Calculated properties

the aqueous conversion of [Sc(NO3)(OH)(H2O)4]⁺ (distorted pentagonal bipyramidal, singlet, ligand bound by 2 O) to [Sc(NO3)(OH)(H2O)5]⁺ (dodecahedral, singlet, ligand bound by 2 O), balanced by liquid water; ligand, in any protonation state: nitrate by PBE0-D3(BJ)/SMD//B3LYP-D4 with no outer waters (remark: not checked against measurements) => ΔG°(25 °C) 21.5 kJ mol⁻¹
In₀.₅Ga₀.₅As(110) (clean surface), C atom (bonded to H and 2 C; one of 3 alike) of intact adsorbed pyridine, surface coverage 0.69 nm⁻² by r2SCAN ΔSCF on r2SCAN+rVV10 geometries (remark: not checked against measurements; the alloy is an ordered stand-in; less sure, as electrons probably drifted into a level that the hole pulls down) => core-level C 1s binding-energy shift relative to C bonded to H and 2 C in gaseous pyridine, a mean over 3 such atoms -0.50 eV, final-state (screening) part of the C 1s shift (relative to C bonded to H and 2 C in gaseous pyridine, a mean over 3 such atoms) -1.85 eV
Ge(100)-(2×1) with the dangling bond of each dimer atom saturated by H, gain peak (mostly the symmetric C-H stretch of CH3 bonded to N) in the infrared difference spectrum (after less before, reacting groups only, field normal to the surface, 20 cm-1 line width) of the step Ge-H* + Hf(NEtMe)4 → Ge-Hf(NEtMe)3* + HNEtMe, 1.3 nm² surface cell by r2SCAN+rVV10 (remark: not checked against measurements; the product may have lower forms) => IR intensity increase ΔI per cell, as one line of the same peak height 8.2 km/mol
Nb in place of one Rh atom 2.2 Å below the stepped Rh(211) surface by RPBE on rescaled rev-vdW-DF2 geometries (remark: the same calculation in rev-vdW-DF2 missed its lab check on pure metals) => reaction energy ΔE for host + Nb(s) → Nb-substituted host + Rh(s) -2.12 eV, energy of segregation from the corresponding site 4.5 Å deep to this site (negative if favorable) -0.47 eV
a-InZnO (In:Zn = 5:1), O atom (of a hydroxyl; neighbours In at 2.18 Å (which has 6 O), In at 2.29 Å (6 O), In at 2.56 Å (6 O); H at 0.975 Å; 0.97 Å from the defect) at interstitial H (charge +1; as a hydroxyl; nearest metals Zn at 2.5 Å, In at 2.6 Å, In at 2.7 Å, In at 2.9 Å and In at 3.1 Å) by HSE06 ΔSCF on r2SCAN geometries (remark: a learned potential made the glass; without the cell's charged background, about 0.2 eV higher per unit of positive charge) => XPS chemical shift ΔEb of the O 1s level relative to its mean in the defect-free film 1.12 eV
H₂_ads → 2 H_ads on Mo(321) (CH₂CHCH₂ precoverage = 2.7 nm⁻²), supercell area of 1.11 nm² by harmonic transition-state theory on RPBE//rev-vdW-DF2 => log10(kf/s⁻¹) at 200 °C 12.8, log10(kf/s⁻¹) at 300 °C 12.8, log10(kf/s⁻¹) at 400 °C 12.8, 300 °C reverse rate constant per site at unit coverages, log10(k/s⁻¹) 3.6, log₁₀ of the reaction probability per gas-surface collision at 300 °C, without blocking by the layer -1.6
reaction NiCp(NO)(g) + 2 SiH2I2(g) → NiSi(s) + CpH(g) + SiI4(g) + 1/2 H2(g) + 1/2 N2(g) + H2O(g) by ωB97M-V with measured sublimation enthalpies and rev-vdW-DF2's formation energy of the solid (remark: this method missed its lab check) => enthalpy change of the reaction at 298 K -5.11 eV
zinc-blende SiGe in F-43m, Zn on Si's site, an ordered alloy, net spin 1 μB at charge -1 and 0 μB at charge -2 by DD-r2SCAN + one-dimensional multiphonon theory with HSE06 coupling (remark: from an extrapolated curve; other routes probably dominate; such values missed their lab check badly, and real capture can be far faster) => hole capture cross section by direct multiphonon emission at 300 K for the defect in charge state -2 2.5e-20 cm²